Tm8Ru3Pt21 (#225) was studied in DFT-r2SCAN, where its cell volume per atom equals 16.6 Å³/atom.

Within DFT-r2SCAN, Zr2O(AsO4)2 (#64) is found to have a cell volume per atom of 14.4 Å³/atom.